Calculated properties

HCl-dosed hydroxylated monoclinic HfO2(-111) slab with 2.3 terminal and 2.3 bridging OH nm⁻² and 6.1 HCl nm⁻², recoil ejection of HCl from the surface, centre-of-mass kick of HCl away from the surface along its normal, HCl not covalently bonded, Cl uppermost, 1.31 nm² cell, 0 K by r2SCAN → Cl-H bond length within the group (before the kick) 1.30 Å, H-Cl distance at its nearest contact with the surface (before the kick) 2.20 Å, total Bader charge of the group (before the kick) -0.02 e, Bader charge of the kicked Cl (before the kick) -0.41 e
alpha-Al2O3, substitutional Cl impurity at the O site complexed with a substitutional Hf impurity at the Al site, q = +1, S = 1/2, approximately C1 symmetry by DD-PBE0 on HSE06 geometries → net spin on all the Al atoms 0.05 electrons, net spin on all the Cl atoms 0.06 electrons, net spin on all the Hf atoms 0.64 electrons, net spin on all the O atoms 0.26 electrons
bare GaAs (110) substrate, surface As atom (bonded to H and 3 Ga; 0.4 Å below the adsorbate-free surface's top heavy atom) beside the adsorbed product of the step H2 → H* + H* (H2 dissociates at a bond to H), θ = 0.74 nm⁻² by r2SCAN ΔSCF on r2SCAN+rVV10 geometries (remark: its lab check passed, but had no case like this; the product may have lower forms) → core-level As 3d5/2 binding-energy shift (relative to the substrate's own line) 0.69 eV, initial-state part of the As 3d5/2 shift (relative to the substrate's own line) 0.27 eV, final-state (screening) part of the As 3d5/2 shift (relative to the substrate's own line) 0.42 eV
bare Al(111), C atom (in CH3; bonded to 3 H, and to Al of the surface) of the adsorbed product of the step AlMe2(OiPr) → AlMe(OiPr)* + Me*, coverage 0.91 per nm² by r2SCAN ΔSCF on r2SCAN+rVV10 geometries (remark: its lab check passed, but had no case like this; the product may have lower forms) → core-level C 1s binding energy (from the Fermi level, calibrated to one measured line) 283.16 eV
silicon (111) surface, fully hydrogen-terminated with one H per top Si atom, after adsorbing 3.5 HCl per nm², removal of one surface atom as SiCl4(g), periodic surface cell, 1.15 nm² in area by HSE06//r2SCAN+rVV10 (remark: not checked against measurements; a rebuilt layer, which a real surface needn't reach; an upper bound; its electronic state is in doubt) → removal energy (at the easiest site found, with any ligands taken from the surface) 4.37 eV
β-phase Si3N4(0001) with mixed surface termination, 6.0 NH2 plus 6.0 NH per nm², etch step (*N)2(*NH)Si(NH2) + HF(g) + H2O(g) → (*N)(*NH)SiF(NH2) + *NH + H2O(g) (HF breaking the Si-N back bond (to *N), with H2O as the proton's relay), periodic surface cell, 1.50 nm² in area by RPBE//r2SCAN+rVV10 (remark: not checked against measurements; a better way to the gas may need less) → desorption energy of the gaseous product 0.23 eV
Nb (space group Im-3m, No. 229), Cr_Nb at the unstable stacking fault along the 1/2[1-11] slip path on (110) by r2SCAN → Bader charge of Cr (on the site nearest the fault plane) -0.24 e, distance from Cr to its nearest atom (on the site nearest the fault plane) 2.758 Å, Bader charge of Cr (far from the fault) -0.20 e, distance from Cr to its nearest atom (far from the fault) 2.842 Å, relaxation volume (far from the fault) -3.8 Å³
uncoated NiAl(110) substrate, ordered monolayer of the alcohol C18H38O (R-OH → RO* + ½ H2, R = octadecyl), molecules packed at 4.33 per nm², 1 to a cell by rev-vdW-DF2 → number of gauche bonds in the tails 0 per cell, mean number of bonds to the surface 2 per molecule, mean bond length from the molecule's O to the surface's Al 1.98 Å
unsupported ultrathin film of rutile-phase TiO2 (P42/mnm) consisting of 6 cation planes parallel to (110), 2×1 in-plane supercell, bare slab, 1 Ta replacing Ti plus 1 N replacing O in a 38 Å² cell, dopants in the topmost cation layer by one-shot HSE06 on r2SCAN+rVV10 orbitals and geometries (remark: not checked against measurements) → solution energy (taking up monoclinic TaON and giving off rutile TiO2) 0.263 eV per Ta
thermal ALD of Ir on Ir(111) from Ir(CH2CHCH2)(CO)3, then CH3CH2I, then H2, doses: 10 Pa for 2 s then 100 Pa for 10 s then 100 Pa for 10 s, with 5 s purges by a mean-field microkinetic model on rev-vdW-DF2 (worse than guessing on published processes) (remark: this model missed its lab check; the model has no sink for the precursor's carbon, so any that stays limits growth; by-products leave only because the model's crowding weakens their binding; unlimited, CVD-like growth from an endless supply of gas, with solid C favoured) → net Ir growth per cycle (100 °C) 3.0 atoms/nm², net Ir growth per cycle (300 °C) 17 atoms/nm², net Ir growth per cycle (400 °C) 1300 atoms/nm²
C on Si's site near the interface of SiO2 on Si3N4, 1.8 Å into the amorphous SiO2 from interface 2, at a site bonded to 1 N + 3 O by HISS (remark: one site in one model; includes a wider rearrangement of the stack; its depth differs with its charge; the same calculation in HSE06 missed its lab check) → effective correlation energy U (charge -1) -2.67 eV
V_In + 2 H near the a-HfO2/a-In2O3 interface, z = 0.8 Å into amorphous In2O3, with z = 0 at interface 1 by HSE06 (remark: one site in one model; a metastable level; the glass itself may hold the carrier; this method missed its lab check) → transition level above valence band of amorphous In2O3 (0/-1) 0.88 eV
hydroxylated (001) surface of monoclinic ZrO2 with 7.5 bridging OH groups per nm², band of the symmetric Zr-O stretch of OH bonded to Hf and two Zr (one mode per cell) at the reacting site after the step O-H* + HfCl4 → O-HfCl3* + HCl, computational cell 1.1 nm² in area by r2SCAN+rVV10 (remark: such values missed their lab check in r2SCAN+rVV10; the product may have lower forms; less sure, as it couples to atoms that were held) → harmonic wavenumber 412 cm-1, harmonic wavenumber with D in place of H 390 cm-1
hydrogenated amorphous silicon carbonitride (SiCN:H) with 21% H (modelled as Si46N32C26H28), one Kr atom, at one cell's bottleneck, in a ring of 10 Si, 7 C and 3 N atoms, centred 1.73 Å from the nearest atom of the undisturbed glass, closest contact Kr to H 2.34 Å by PBE0-D3(BJ) on r2SCAN+rVV10 geometries (remark: not checked against measurements; the glass is a bond-switching model) → barrier to permeation (highest point of the easiest path through the glass, relative to the free gas) 1.01 eV
unsupported 6-cation-layer ZrO2 (-111) slab cleaved from the monoclinic P21/c phase, bare, doped with 1 Y for Zr and 1 interstitial H per 44 Å² cell, dopants in the middle layers by r2SCAN+rVV10 (remark: not checked against measurements) → mean change on doping in the bond vectors of cation layer 1 (counted from the surface, mean of both faces) 0.02 Å, mean change on doping in the bond vectors of cation layer 2 (counted from the surface, mean of both faces) 0.04 Å, mean change on doping in the bond vectors of cation layer 3 (counted from the surface, mean of both faces) 0.09 Å
interstitial O near the interfaces of Hf0.5Zr0.5O2 over SiO2 on Si(001), 2.8 Å into the amorphous Hf0.5Zr0.5O2 from interface 2, the first interface of SiO2 with Hf0.5Zr0.5O2, bonded to 2 Hf + 1 Zr at charge -2 by HISS (remark: one site in one model; shallow levels aren't counted; the defect moves or rebonds away from this site) → stable charge across the gap of Si -2 e
amorphous indium-gallium oxide (1:2 In:Ga), metal with a share of the trapped electrons at interstitial H (charge -1; with two electrons trapped on metals) by LAK ΔSCF on r2SCAN geometries (remark: not checked against measurements; a learned potential made the glass; some sites aren't minima in HSE06; most sites include a lasting rearrangement of the glass; most sites are probably less stable than at charge +1) → scatter (1σ) of the core-level Ga 2p binding-energy shift (over 19 sites where that is Ga) 0.25 eV
Sb_4 on TiN(111):F, with F in all sites of the next N layer, putative global minimum, unreacted with the surface by PBEsol (remark: the same calculation in r2SCAN+rVV10 missed its lab check; rests on an intact structure that is metastable against reacting with the surface; an idealized termination) → binding energy per atom against isolated adatoms (positive if bound) 2.62 eV, energy to detach one atom as an isolated adatom 4.36 eV
α-cristobalite SiO2(101) with 4.9 single silanols per nm², band of the bend of OH bonded to Si (mixed with the Si-O stretch of OH bonded to Si; one mode per cell) at the reacting site before the step O-HfCl3* + MeOH → O-HfCl2(OMe)* + HCl (earlier: HfCl4 binds at O-H and loses Cl as HCl), 1.6 nm² cell by r2SCAN+rVV10 (remark: not checked against measurements) → infrared intensity (per cell, field normal to the surface) 49 km/mol
non-crystalline LaAlO3, reaction Al-O + CH3OH → Al-OCH3 + H-O of one molecule with one Al-O bond, at one 1.72 Å bond chosen for a low-energy saddle point, where the Al under attack has 4 O neighbours and the leaving O has 1 Al and 2 La, its other bonds lying at 103° and 143° to this one by PBE0-D3(BJ) on r2SCAN+rVV10 geometries (remark: a learned potential made the glass; the attacked bond doesn't fully break; a higher saddle may lie on the way) → calculated gap of the cell at Γ (at the transition state) 5.92 eV
unsupported 6-cation-layer (100) slab cleaved from ferroelectric o-ZrO2 (Pca21), polar axis along c, 1×2 supercell, clean surfaces, 2 In substituting for Zr in the second cation layer, 1 O vacancy, both per 51 Å² supercell by one-shot HSE06 on r2SCAN+rVV10 orbitals and geometries (remark: not checked against measurements) → solution energy (taking up bixbyite In2O3 and giving off monoclinic ZrO2) 0.664 eV per In
amorphous 5:1:6 indium-gallium-zinc oxide, O atom (of a hydroxyl; neighbours In at 2.09 Å (which has 6 O), Zn at 2.12 Å (4 O), In at 2.34 Å (5 O); H at 0.975 Å; 0.98 Å from the defect) at interstitial H (charge -1; as a hydroxyl; nearest metals Zn at 2.4 Å, In at 2.4 Å, Zn at 2.4 Å, In at 2.5 Å and Zn at 2.9 Å) by r2SCAN (remark: such values missed their lab check; a learned potential made the glass; the structure isn't a minimum in HSE06; it may ionize in a larger cell; metals trap two of the electrons, and in HSE06 such forms are almost never as stable as charge +1) → quadrupole coupling C_Q of ¹⁷O -5.40 MHz, field-gradient asymmetry η 0.49
zircon-type ZrSiO4, substitutional Bi impurity at the Si site by HSE06 → distance from the Bi atom to its nearest neighbour, O (charge +1) 1.91 Å, displacement of the Bi atom from the lattice site (charge +1) 0.07 Å, distance from the Bi atom to its nearest neighbour, O (charge 0) 2.00 Å, displacement of the Bi atom from the lattice site (charge 0) 0.47 Å, distance from the Bi atom to its nearest neighbour, O (charge -1) 2.08 Å, displacement of the Bi atom from the lattice site (charge -1) 0.60 Å
the reaction Si2Cl6* → SiCl2SiCl3* + Cl* on Si-terminated Mo3Si(110) precovered with 14.8 F per nm², 1.35 nm² cell by r2SCAN+rVV10//rev-vdW-DF2 (remark: the same calculation in rev-vdW-DF2 missed its lab check on clean surfaces' barriers; the layer has a lower arrangement that the search missed; the surface itself rearranges; counts from the reactant's rearranged layer; the top may be too high, as its layer is in a higher form than the reactant's; may include a further rebuilding of the surface; a lower path may have been missed) → energy of the transition state relative to the gas-phase reactant 1.85 eV